With ωB97X-D3(BJ), we obtain for the product complex of the gas-phase ligand exchange SiH(OCH3)3 + AlH3 → SiH2(OCH3)2 + AlH2(CH3O) (singlet) a Al-O distance (bond that the reaction forms) of 1.80 Å and a Al-O Mayer bond order (bond that the reaction forms) of 0.72.